Q: What does transition-state theory on rev-vdW-DF2//r²SCAN+rVV10 give for the reaction Hhfac → hfac* + H* (by O-H scission, opening one of the surface's Si-N bonds; Hhfac = hexafluoroacetylacetone (enol)) on amorphous Si<sub>3</sub>N<sub>4</sub>, surface groups: 4.3 NH<sub>2</sub>/nm² + 4.3 NH/nm² (A = 1.16 nm², P = 10 Pa) (remark: this method missed its lab check on sticking probabilities; its edge-sharing tetrahedra may be unusually reactive; one patch of a glass that a learned potential made; the slab has a lower form; with estimated vibrations)?
A: The log10 of the rate constant from the adsorbed state in s⁻¹ at 250 °C is 10.8.

Q: What does LAK on r²SCAN geometries give for an H atom (neighbours Ga at 1.67 Å (which has 3 O), In at 1.83 Å (5 O); nearest O at 2.29 and 2.63 Å) at an O vacancy holding one H (charge -1; as H on metal; the missing O was bonded to 1 In, 1 Ga and 2 Zn; nearest metals Zn at 1.9 Å, Ga at 1.9 Å, In at 2.2 Å, Zn at 2.3 Å and Zn at 3.4 Å) in amorphous multicomponent oxide with In, Ga and Zn cations in a mole ratio of 5:1:6 (remark: such values missed their lab check, which had only other elements; a learned potential made the glass; it may ionize in a larger cell; metals trap two of the electrons, and in HSE06 such forms are almost never as stable as charge +1)?
A: The ²H quadrupole coupling C_Q (eQV_zz/h) is 0.089 MHz and the η (EFG) is 0.19.